{"compound": "LiAgPb2Cl6", "space_group": "R3", "method": "SCAN", "remark": "doubtful", "reciprocal of the direction-averaged inverse hole effective mass [m_0]": 6.032}